diamond-cubic Ge (Fd-3m), Pt on Ge's site, in its lowest form at each charge / DD-r2SCAN (remark: the spin is unsure) / charge-state transition level (0/−) referenced to the VBM: 0.45 eV / dε(0/-1)/dP, referenced to the VBM: 9 meV/GPa / d(EC − ET)/dp, 0/-1 level: 40 meV/GPa [experiment: Ge (Fd-3m): defect level above the valence band 0.04 eV (for Pt, acceptor, first of three levels)]
4H-silicon carbide (P63mc), Ti-C pair (TiSi–CSi), energetically preferred configuration in each charge state / r²SCAN (remark: not checked against measurements) / charge-state transition level (0/−) referenced to the VBM: 2.49 eV / dε(0/-1)/dP, referenced to the VBM: 10 meV/GPa / d(EC − ET)/dp, 0/-1 level: -7 meV/GPa
theta-alumina (C2/m), H at an interstitial site (H_i), M_tot = 1 μ_B at q = 0, M_tot = 0 μ_B at q = -1 / DD-r2SCAN (remark: one charge is never the lowest (negative U)) / charge-state transition level (0/−) referenced to the VBM: 4.44 eV / charge-state transition level (0/−) under the CBM: 4.22 eV
cubic gallium phosphide, antisite Ga on the P sublattice (GaP), M_tot = 3 μ_B at q = +1, M_tot = 2 μ_B at q = 0 / HISS (remark: the spin is unsure; this method missed its lab check) / charge-state transition level (+/0) referenced to the VBM: 0.62 eV / charge-state transition level (+/0) under the CBM: 1.93 eV
ferroelectric lithium niobate, vanadium substitutional on Li / HSE (remark: less sure for a partly filled d or f shell; the host's gap is unsure; this method missed its lab check) / charge-state transition level (+/−) referenced to the VBM: 4.73 eV / charge-state transition level (+/−) under the CBM: 0.40 eV / charge-state transition level (−/2−) referenced to the VBM: 4.79 eV / charge-state transition level (−/2−) under the CBM: 0.34 eV
extra Sc atom in organosilicate low-k glass (SiCOH) with one methyl group bonded to each Si, averaged over cells with only the lowest-energy site of each counted / HSE06 on r2SCAN geometries (remark: not checked against measurements; the glass is a bond-switching model) / charge-state transition level (2+/+) referenced to the VBM: 2.42 eV / charge-state transition level (+/0) referenced to the VBM: 5.35 eV
zirconium silicate (I41/amd), C at an interstitial site (C_i) / G0W0 from r2SCAN + r2SCAN relaxation energies (remark: a lower state may be missing; the host's gap may be too narrow; not converged with the cell's size; not checked against measurements) / charge-state transition level (2+/0) referenced to the VBM: 3.42 eV / charge-state transition level (0/−) referenced to the VBM: 4.38 eV / charge-state transition level (−/2−) referenced to the VBM: 4.81 eV
Ga7AlAs8 (F-43m), Ba on Al's site, an ordered alloy / r2SCAN with HSE06 band edges + a polaron self-interaction correction (remark: spin-orbit coupling matters here, and is left out; may be too deep; a charge may not be stable; this method missed its lab check) / charge-state transition level (0/−) referenced to the VBM: 0.80 eV / charge-state transition level (0/−) under the CBM: 0.68 eV
magnesium oxide (Fm-3m), K substitutional on Mg (KMg) / DD-RSH-CAM (remark: the host's gap may be too wide; this method missed its lab check) / charge-state transition level (+/0) referenced to the VBM: 1.52 eV / charge-state transition level (+/0) under the CBM: 7.00 eV
w-aluminum nitride, Sc-B pair (ScAl–BAl), energetically preferred configuration in each charge state / HSE (remark: its two charges lie on unlike sites or axes; not checked against measurements) / charge-state transition level (+/0) referenced to the VBM: 0.82 eV / dε(+1/0)/dP, referenced to the VBM: -38 meV/GPa / d(EC − ET)/dp, +1/0 level: 82 meV/GPa
zinc-blende aluminum antimonide, Sr substitutional on Al (SrAl) / r2SCAN+rVV10 with HSE06 band edges + a polaron self-interaction correction (remark: spin-orbit coupling matters here, and is left out; may be too deep; a charge may not be stable; this method missed its lab check) / charge-state transition level (0/−) referenced to the VBM: 0.70 eV / charge-state transition level (0/−) under the CBM: 1.05 eV
Al2SbAs (P-4m2), C substitutional on As (CAs), ordered alloy / HSE (remark: spin-orbit coupling matters here, and is left out; may be too deep; not checked against measurements) / charge-state transition level (0/−) referenced to the VBM: 0.08 eV / charge-state transition level (0/−) under the CBM: 1.26 eV